{"compound": "scheelite-type CaMoO4", "system": "Zr atom occupying a Ca lattice site, substitution level 1/4", "method": "MS0", "net spin moment of the cell [μB]": 2, "largest spin moment on one atom [μB]": 0.706}